Within r2SCAN, diffusion of N along the (11-23)[1-100] symmetric tilt GB in hcp Ru (remark: this method missed its lab check) is found to have an E(substitutional N) − E(most stable N state there) of 0.83 eV and an interstitial nitrogen energy relative to the most stable nitrogen state there of 0.00 eV.